GaAs(110)-supported Mn_3 cluster (bare support), lowest-energy structure found, unreacted with the surface | r2SCAN+rVV10 (remark: this method missed its lab check; an atom lies within the surface; may include a change of the surface itself; includes a change of depth between the clusters; rests on an intact structure that is metastable against reacting with the surface) | energy to detach one atom as an isolated adatom 0.34 eV
6-atom Ta cluster on β-Si3N4(10-10) with 4.5 NH2 and 4.5 NH per nm², lowest-energy structure found, unreacted with the surface | r2SCAN+rVV10 (remark: this method missed its lab check; may include a change of the surface itself; rests on an intact structure that is metastable against reacting with the surface) | energy to detach one atom as an isolated adatom 4.34 eV
Bi_4 cluster adsorbed on Pt(111), lowest-energy structure found, unreacted with the surface | GGA-PBEsol (remark: the same calculation in r2SCAN+rVV10 missed its lab check; a larger cell may hold a lower, longer shape) | energy to detach one atom as an isolated adatom -0.38 eV
cluster of 5 Fe atoms on a MoSe2 monolayer, lowest-energy structure found, unreacted with the surface | r2SCAN+rVV10 (remark: this method missed its lab check; rests on an intact structure that is metastable against reacting with the surface) | energy to detach one atom as an isolated adatom 1.70 eV | energy to split into adsorbed clusters of 3 and 2 atoms 3.07 eV
ZrN(100)-supported Sn_6 cluster (bare support), lowest-energy structure found, unreacted with the surface | RPBE (remark: the same calculation in r2SCAN+rVV10 missed its lab check; the program warned about an electronic state; the flat form isn't level) | energy to detach one atom as an isolated adatom -0.29 eV
3-atom Pd nanocluster on the CH3-capped Si(111) surface, one CH3 per top Si atom, lowest-energy structure found, unreacted with the surface | rev-vdW-DF2 (remark: the same calculation in r2SCAN+rVV10 missed its lab check; may include a change of the surface itself; an atom lies within the surface; includes the cost of raising sunken adatoms to the surface; includes a change of depth between the clusters; rests on an intact structure that is metastable against reacting with the surface) | energy to detach one atom as an isolated adatom -4.17 eV
supported Pd_3 cluster on the θ-TaN(0001) surface with a complete NH layer in the next N positions, lowest-energy structure found, unreacted with the surface | GGA-PBEsol (remark: the same calculation in r2SCAN+rVV10 missed its lab check; rests on an intact structure that is metastable against reacting with the surface; an idealized termination) | energy to detach one atom as an isolated adatom 1.49 eV